Simulation summary

formula  space group  functional  remark  result
wurtzite ZnTe  -  r²SCAN + spin-orbit coupling  -  intrinsic carrier concentration n<sub>i</sub> at T = 900 K 8.3e+14 per cm³
NaSb  P2<sub>1</sub>/c, #14  HSE06 + spin-orbit coupling  -  intrinsic carrier concentration n<sub>i</sub> at T = 600 K 1.6e+16 per cm³; intrinsic carrier concentration n<sub>i</sub> at T = 900 K 6.4e+17 per cm³
Ca<sub>2</sub>LaAgSe<sub>4</sub>  P2/m, #10  r²SCAN + spin-orbit coupling  The undoped crystal's own electrons and holes change the coefficient by 10 μV/K or more up to 10¹⁸ per cm³ at 900 K, and the second set's often at heavier doping and lower temperature too. Those values hang on the gap, and on giving electrons and holes the same relaxation time. r2SCAN usually makes a gap too narrow. HSE06 gives these bands a gap of 1.75 eV  intrinsic carrier concentration n<sub>i</sub> at T = 900 K 7.1e+16 per cm³
AgAlSnS<sub>4</sub>  Imma, #74  r²SCAN + spin-orbit coupling  The undoped crystal's own electrons and holes change the coefficient by 10 μV/K or more up to 10¹⁹ per cm³ at 900 K, and the second set's often at heavier doping and lower temperature too. Those values hang on the gap, and on giving electrons and holes the same relaxation time. r2SCAN usually makes a gap too narrow. HSE06 gives these bands a gap of 1.41 eV  intrinsic carrier concentration n<sub>i</sub> at T = 600 K 1.8e+16 per cm³; intrinsic carrier concentration n<sub>i</sub> at T = 900 K 6.2e+17 per cm³
CuTe<sub>2</sub>Br  P2<sub>1</sub>/c, #14  r²SCAN + spin-orbit coupling  The undoped crystal's own electrons and holes change the coefficient by 10 μV/K or more up to 10¹⁸ per cm³ at 600 K and up to 10²⁰ at 900 K, and the second set's often at heavier doping and lower temperature too. Those values, of which some even have their sign reversed, hang on the gap, and on giving electrons and holes the same relaxation time. r2SCAN usually makes a gap too narrow. HSE06 gives these bands a gap of 1.25 eV  intrinsic carrier concentration n<sub>i</sub> at T = 600 K 3.1e+17 per cm³; intrinsic carrier concentration n<sub>i</sub> at T = 900 K 6.2e+18 per cm³
HfS<sub>2</sub>  P6<sub>3</sub>/mmc, #194  HSE06 + spin-orbit coupling  -  intrinsic carrier concentration n<sub>i</sub> at T = 900 K 2.5e+15 per cm³
wurtzite-stannite Ag<sub>2</sub>HgSnS<sub>4</sub>  -  r²SCAN + spin-orbit coupling  The undoped crystal's own electrons and holes change the coefficient by 10 μV/K or more up to 10¹⁹ per cm³ at 600 K and up to 10¹⁹ at 900 K, and the second set's often at heavier doping and lower temperature too. Those values, of which some even have their sign reversed, hang on the gap, and on giving electrons and holes the same relaxation time. r2SCAN usually makes a gap too narrow. HSE06 gives these bands a gap of 1.04 eV  intrinsic carrier concentration n<sub>i</sub> at room temperature 3.1e+15 per cm³; intrinsic carrier concentration n<sub>i</sub> at T = 600 K 4.1e+17 per cm³; intrinsic carrier concentration n<sub>i</sub> at T = 900 K 2.9e+18 per cm³
BeSiAsP  I2<sub>1</sub>2<sub>1</sub>2<sub>1</sub>, #24  HSE06 + spin-orbit coupling  -  intrinsic carrier concentration n<sub>i</sub> at T = 900 K 5.3e+15 per cm³
Rb2PtAs2  Cmcm  r²SCAN + spin-orbit coupling  The undoped crystal's own electrons and holes change the coefficient by 10 μV/K or more up to 10¹⁹ per cm³ at 600 K and up to 10²⁰ at 900 K, and the second set's often at heavier doping and lower temperature too. Those values, of which some even have their sign reversed, hang on the gap, and on giving electrons and holes the same relaxation time. r2SCAN usually makes a gap too narrow. HSE06 gives these bands a gap of 1.15 eV  intrinsic carrier concentration n<sub>i</sub> at room temperature 1.9e+15 per cm³; intrinsic carrier concentration n<sub>i</sub> at T = 600 K 1.4e+18 per cm³; intrinsic carrier concentration n<sub>i</sub> at T = 900 K 1.5e+19 per cm³
BaMg<sub>2</sub>Ge<sub>2</sub>  I4/mmm, #139  HSE06 + spin-orbit coupling  -  intrinsic carrier concentration n<sub>i</sub> at room temperature 3.6e+20 per cm³; intrinsic carrier concentration n<sub>i</sub> at T = 600 K 4e+20 per cm³; intrinsic carrier concentration n<sub>i</sub> at T = 900 K 4.9e+20 per cm³
LaNb<sub>7</sub>O<sub>12</sub>  P2<sub>1</sub>/c, #14  r²SCAN + spin-orbit coupling  The undoped crystal's own electrons and holes change the coefficient by 10 μV/K or more up to 10¹⁹ per cm³ at 600 K and up to 10²⁰ at 900 K, and the second set's often at heavier doping and lower temperature too. Those values hang on the gap, and on giving electrons and holes the same relaxation time. r2SCAN usually makes a gap too narrow. In the DFT code and without spin-orbit coupling, HSE06 gives these bands a gap of 1.21 eV  intrinsic carrier concentration n<sub>i</sub> at room temperature 9.9e+14 per cm³; intrinsic carrier concentration n<sub>i</sub> at T = 600 K 1.1e+18 per cm³; intrinsic carrier concentration n<sub>i</sub> at T = 900 K 1.5e+19 per cm³
beta-MoSi<sub>2</sub>  P6<sub>2</sub>22, #180  r²SCAN + spin-orbit coupling  The undoped crystal's own electrons and holes change the coefficient by 10 μV/K or more up to 10¹⁹ per cm³ at 300 K, up to 10²⁰ at 600 K and up to 10²⁰ at 900 K, and the second set's often at heavier doping and lower temperature too. Those values hang on the gap, and on giving electrons and holes the same relaxation time. HSE06 gives these bands a gap of 0.54 eV  intrinsic carrier concentration n<sub>i</sub> at room temperature 1.2e+18 per cm³; intrinsic carrier concentration n<sub>i</sub> at T = 600 K 1.5e+19 per cm³; intrinsic carrier concentration n<sub>i</sub> at T = 900 K 5.2e+19 per cm³